First-principles data

compound	space group	case	theory	remark	result
tetragonal SrInN	P4/nmm, no. 129	-	PBEsol	-	volume 20 Å³/atom
monoclinic ZnBr3	C2, no. 5	keeping the CdBr3 lattice	r2SCAN	doubtful: it relaxed to a cell whose proportions differ from the given one's by over 8%; without LO-TO splitting	top zone-centre optical mode 216 1/cm